Simulation summary

[EAM (force field)] monoclinic Ni₂PtPdFe₂Co₂ in P2/m, no. 10: energy of mixing from CoFePdNi and CoFePtNi in the P2/m structure = 12.00 meV/atom